hexagonal GaN, substitutional Re on the Ga site (ReGa), charge +3, spin 1/2, about Cs symmetry, nucleus: Re with 4 N at 1.86 to 1.88 Å, part of the defect and with the most spin | DD-PBE0 on HSE06 geometries (remark: transition-metal guests' couplings missed their lab check; the orbital term is left out, and may be large) | anisotropic ¹⁸⁷Re hyperfine constant b (A∥ = a + 2b): -196 MHz